Simulation summary

| crystal | space group | system | method | remark | surface formation energy [J/m^2] |
|---|---|---|---|---|---|
| Ag3GeS4(101) surface | I-42m, no. 121 | - | r2SCAN+rVV10 | - | 0.50 |
| Sn3MgSe4S2Cl2(0001) surface | P-3m1, no. 164 | - | r2SCAN+rVV10 | - | 0.11 |
| MgAlIrS4 | Imma | (121) surface | r²SCAN | may be polar | 0.78 |
| ScBiO4(11-1) surface | P2/c, no. 13 | - | r²SCAN | - | 1.18 |